substitutional N at the O site with added H near the interface between amorphous Al2O3 and bixbyite In2O3(001) (depth into In2O3 (bixbyite) from interface 1: 2.5 Å) was studied in HISS (remark: one site in one model; not checked against measurements), where its binding energy of H relative to a free H atom (positive if bound), charge state 0 before and after binding equals 4.30 eV and its energy gain on capture of a neutral H atom from vacuum (Fermi level at the CBM of In2O3 in the bixbyite structure, positive if exothermic) equals 3.25 eV.
Within HISS, a Si dangling bond (backed by two N and one O) with added H near the interface of SiO2 on Si3N4 (0.7 Å into the a-Si3N4 from interface 2) (remark: one site in one model; its depth differs with its charge; a lower structure may be missing; not checked against measurements) is found to have a binding energy of H relative to a free H atom (positive if bound), Fermi level at the VBM of amorphous Si3N4 of 1.71 eV.
a regular Si-Si bond with added H near the SiO2/Si(001) interface (model 3) (1.6 Å from interface 1 on the Si side) was studied in r²SCAN (remark: one site in one model; the passivant doesn't stay bonded at the defect; the defect moves or rebonds away from this site; not checked against measurements), where its binding energy of H relative to a free H atom (positive if bound), charge state 0 before and after binding equals 1.88 eV, its binding energy E_b with respect to a free H atom (E_F at Si mid-gap, E_b > 0 if bound) equals 1.88 eV and its energy gained on binding a free hydrogen atom when the Fermi level lies at the conduction band minimum of silicon equals 1.88 eV.
Within HISS, tin on the gallium site with added hydrogen near the interface of a-HfO2 on a-InGaZnO4 (2.9 Å into the a-InGaZnO4 from interface 1) (remark: one site in one model; not checked against measurements) is found to have a binding energy of H relative to a free H atom (positive if bound), Fermi level at the VBM of amorphous InGaZnO4 of 6.06 eV, an energy gain on capture of a free H atom (positive if bound), Fermi level at the centre of the a-InGaZnO4 gap of 4.29 eV and an energy required to remove the H atom to a free atom, with the Fermi level at the CBM of amorphous InGaZnO4 of 2.51 eV.
Within r²SCAN, magnesium on the gallium site with added hydrogen near the interface of a-Al2O3 on a-InGa3Zn2O8 (2.3 Å into the a-InGa3Zn2O8 from interface 1) (remark: one site in one model; not checked against measurements) is found to have a binding energy of H relative to a free H atom (positive if bound), Fermi level at the VBM of amorphous InGa3Zn2O8 of 5.14 eV, an energy gain on capture of a free H atom (positive if bound), Fermi level at the centre of the a-InGa3Zn2O8 gap of 4.28 eV and an energy required to remove the H atom to a free atom, with the Fermi level at the CBM of amorphous InGa3Zn2O8 of 3.43 eV.
Within HISS, a Ga vacancy plus added H near the amorphous SiO2/amorphous InGaZnO4 interface (2.6 Å into the a-InGaZnO4 from interface 1) (remark: one site in one model; the defect moves or rebonds away from this site; includes a wider rearrangement of the stack; an unsure charge correction; not checked against measurements) is found to have a binding energy of H relative to a free H atom (positive if bound), charge state +3 before and after binding of 5.55 eV and a binding energy of H relative to a free H atom (positive if bound), Fermi level at the VBM of amorphous InGaZnO4 of 5.55 eV.
a C dangling bond (backed by three C, a C on a Si site of the top layer) with added H near the interface of SiO2 on the polar faces of 4H-SiC (model 4) (1.1 Å inside 4H-SiC from interface 1, SiO2/4H-SiC on the (0001) Si face) was studied in HISS (remark: one site in one model; a lower structure may be missing; the same calculation in HSE06 missed its lab check), where its binding energy of H relative to a free H atom (positive if bound), charge state 0 before and after binding equals 4.13 eV, its binding energy with respect to free atomic hydrogen (positive when bound) for E_F at the valence band edge of 4H-SiC equals 2.46 eV, its E_bind(H) (isolated-atom reference, exothermic positive, E_F at midgap of 4H-SiC) equals 4.13 eV and its binding energy relative to an isolated H atom with the Fermi level at the conduction band minimum of 4H-SiC (positive = bound) equals 4.13 eV.
Within HSE, nitrogen on the oxygen site with added hydrogen near the interface of a-HfO2 on a-InGa3Zn2O8 (6.4 Å into the a-InGa3Zn2O8 from interface 1) (remark: one site in one model; the passivant doesn't stay bonded at the defect; its depth differs with its charge; not checked against measurements) is found to have a binding energy of H relative to a free H atom (positive if bound), charge state +1 before and after binding of 4.10 eV.
a Se vacancy with added H near the interface of amorphous HfO2 on monolayer WSe2 (1.6 Å into the monolayer WSe2 from interface 1) was studied in r²SCAN+rVV10 (remark: one site in one model; the passivant doesn't stay bonded at the defect; its depth differs with its charge; not checked against measurements), where its binding energy (positive if bound) relative to a free H atom (Fermi level at the VBM of monolayer WSe2) equals 2.97 eV.
nitrogen on the oxygen site with added hydrogen near the interface of a-HfO2 on a-InGaZn4O7 (6.7 Å into the a-InGaZn4O7 from interface 1) was studied in HSE (remark: one site in one model; not checked against measurements), where its binding energy of H relative to a free H atom (positive if bound), charge state 0 before and after binding equals 4.39 eV and its energy required to remove the H atom to a free atom, with the Fermi level at the CBM of amorphous InGaZn4O7 equals 3.47 eV.
Within HISS, an As dangling bond (backed by one Al, one Ga and one In) with added H near the interface of Al2O3 on As-terminated In0.5Ga0.5As(001) (in In0.5Ga0.5As, 0.8 Å from the lower As-terminated In0.5Ga0.5As(001)/Al2O3 interface (no. 2)) (remark: one site in one model; the carrier is trapped on other atoms nearby; a lower structure may be missing; not checked against measurements) is found to have a binding energy of H relative to a free H atom (positive if bound), charge state 0 before and after binding of 2.74 eV.
an In dangling bond (backed by two As and one O) with added H near the interface of HfO2 on In-terminated InAs(001) (0.2 Å below interface 1 on the InAs side, top HfO2/cation-terminated InAs(001) interface) was studied in HSE (remark: one site in one model; a lower structure may be missing; not checked against measurements), where its binding energy of H relative to a free H atom (positive if bound), charge state 0 before and after binding equals 2.58 eV, its hydrogen binding energy referenced to the free atom (Fermi energy at the InAs valence-band maximum, positive if favourable) equals 1.57 eV, its E_bind(H) (isolated-atom reference, exothermic positive, E_F at midgap of InAs) equals 1.70 eV and its E_b vs. free H atom (E_F = E_c of InAs, > 0 if bound) equals 1.82 eV.